Formula; Case; Method; Remark; Force pulling the departing fragment back (at 53.04 fs) [eV/Å]; Force pulling the departing fragment back (at 155.04 fs) [eV/Å]; Force pulling the departing fragment back (at 371.03 fs) [eV/Å]; Force pulling the departing fragment back (at 572.03 fs) [eV/Å]
initially bare monoclinic HfO2(-111), then modified (O replaced by 2 Cl: 5.3 per nm²); recoil ejection of HfCl3 from the surface, kick along the outward normal to the group HfCl3 as a whole, which has 3 Hf-Cl bonds to the surface and whose Hf lies 1.59 Å below the highest atom, 1.31 nm² cell at 0 K, one trajectory after a recoil of 1.694 eV, the departing fragment being the kicked atoms with any ligands that hung on them, less any that have broken away; r2SCAN molecular dynamics; may be off, as the trajectory didn't conserve energy well; 2.12; 0.21; 0.72; -0.10